Calculated properties

Calculations on Co₂CuIn₇ [I4/mmm, #139] with r2SCAN+rVV10 yield a net magnetic moment μ of 0.0 μB/atom.
Calculations on Li5Ge2BO8 [P1] with B3LYP yield a net magnetic moment μ of 0.0 μB/atom.
With r²SCAN, we obtain for the (01-12) surface of TlAgMgCdSe4 [P3m1] (remark: perhaps lowered by a distortion) a specific surface energy of 0.2 J/m^2.
Calculations on K₂Mo₆N₉ [P6̄2m, #189] with r²SCAN yield a bulk modulus of 171 GPa.
Calculations on CdZn₃Ga₄Sb₄Te₄ [Cm, #8] with r2SCAN+rVV10 yield a bulk modulus of 52 GPa.
With r²SCAN, we obtain for Zr₂CoRu [Fm3̄m, #225] a net magnetic moment μ of 0.3 μB/atom.
With r²SCAN, we obtain for Li5CuSi3O9 [P21] a volume of 10 A^3/atom.
Calculations on Al₂GeSe₄ [P3̄m1, #164] with r2SCAN+D4 yield a bulk modulus of 34 GPa.
Calculations on MgFe₅V₆O₂₄ [P1̄, #2] with r2SCAN+U yield a volume of 12 A^3/atom.
With r²SCAN, we obtain for Li₃In₁₇N₁₈ [Pm, #6] a heat of formation of -0.1 eV per atom.
With r2SCAN+rVV10, we obtain for Cu₂HgSiTe₄ [Pnma, #62] an area-averaged γ of the equilibrium crystal shape (ECS) of 0.35 J/m^2, a relative area of the most exposed facet family in the Wulff construction of 42 %, an ECS flatness of 1.17, an elongation of the Wulff polyhedron of 1.08, a Wulff shape sphericity Ψ of 0.90 and a formation energy of a 5 nm nanoparticle of -0.014 eV per atom.
Calculations on TlCrGeSeS3 [P-1] with HSE yield a calculated electronic band gap of 1.7 eV.
Calculations on Mn2HfO7 [Pa-3] with r²SCAN yield a bulk modulus of 80 GPa.
With r²SCAN, we obtain for Cd₂InGaGe₂N₆ [P2₁, #4] a net magnetic moment μ of 0.0 μB/atom.
With r²SCAN, we obtain for Hf6Nb43Ge23 [Pm] a bulk modulus of 179 GPa.
Calculations on CsAg₂VS₄ [Ama2, #40] with r2SCAN+rVV10 yield a heat of formation of -0.8 eV per atom.
Calculations on a neutral Ni monovacancy in Ca₄Ni₁₁FeO₁₆ [P1̄, #2] with r2SCAN+U yield a change in net spin moment caused by a single vacancy of 0.00 Bohr magnetons.
With r²SCAN, we obtain for CsIr₄Ga₂Si₂ [P4/mmm, #123] a net magnetic moment μ of 0.0 μB/atom.
With the study of adsorption in HSE06+D4 (starting from r2SCAN's structures), we obtain for the (001) surface of NaLiMg3W5N10 [Pm] (remark: on one of two sides that nearly tie) a ΔE_ads of H (HSE06-D4) of -1.30 eV, a ΔE_ads of Cl (HSE06-D4) of -1.30 eV and an E_ads(H) − E_ads(Cl) (HSE06+D4) of -0.01 eV.
With RPBE, we obtain for the HfNi₁₂Zn₃(111) surface [Im3̄m, #229] a DFT (RPBE) adsorption energy for N* of -0.35 eV.
Calculations on ZrIn2SiTe [P4/nmm] with r2SCAN+rVV10 yield a volume of 23 A^3/atom.
Calculations on ZrTiFeNiSb₂ [R3m, #160] with HSE yield a calculated minimum vertical gap between the valence and conduction bands of 1.57 eV and a calculated SOC-corrected band gap of 1.44 eV.
With rev-vdW-DF2, we obtain for MgTe [Pnma, #62] a density of 3.76 g/cm^3. Experimentally, MgTe (wurtzite, P63mc) has a density of 3.85 g/cm³.
With GGA-PBEsol, we obtain for Hf₅Sn₂B₈ [P6̄m2, #187] a density of 10.97 g/cm^3, an energy above the lowest-energy combination of other phases of 29 meV per atom and a DOS at EF of 0.13 per eV per atom.
With the study of adsorption in BEEF-vdW (on RPBE's structures), we obtain for the Pt₃Cu₂Au₃B(112̄0) surface [P6̄2m, #189] (slab: large) a BEEF-vdW ensemble spread of the O* binding energy of 0.32 eV, a BEEF-vdW ensemble standard deviation of the OH adsorption energy of 0.28 eV and a BEEF-vdW ensemble spread of the difference between the O* and OH* binding energies of 0.09 eV.
Calculations on La22YThOTe46 [P1] with r²SCAN yield a density of 6.65 g/cm^3, an energy above the lowest-energy combination of other phases of 49 meV per atom, an atomization energy per atom of 4.51 eV per atom and a DOS at EF of 0.11 per eV per atom.
Calculations on CuSiO3 [P-1] with r2SCAN+U+rVV10 yield a bulk modulus of 89 GPa.
Calculations on SrIn₂Se₄ [Pnma, #62] with r2SCAN+rVV10 yield a density of 5.88 g/cm^3, an energy above the lowest-energy combination of other phases of 22 meV per atom and an atomization energy per atom of 3.76 eV per atom.
With r²SCAN, we obtain for a neutral O monovacancy in NiRh₃O₈ [P2, #3] a change in net spin moment caused by a single vacancy of -2.11 Bohr magnetons.
With r²SCAN, we obtain for Ta₃WSi₂ [Fmm2, #42] a net magnetic moment μ of 0.0 μB/atom.
Calculations on LiBaTeF [P4/nmm, #129] with HSE yield a calculated electronic band gap of 3.4 eV.
With r²SCAN, we obtain for the (01-11) surface of Th2PO2 [P-3m1] a specific surface energy of 0.8 J/m^2.